compound & symmetry & case & functional & remark & result \\
\hline
Zn$_3$Mg$_3$Se$_2$Te$_4$ & Cm, no. 8 & at the lattice parameters of Cd$_3$Mg$_3$Se$_2$Te$_4$ & r2SCAN & - & calculated bandgap energy 1.65 eV \\
C$_{16}$H$_4$Cl$_4$N$_4$ & P$\bar{1}$, no. 2 & under 4 GPa & rVV10 & doubtful & hole eff. mass (directional harmonic avg.) 1.738 mₑ \\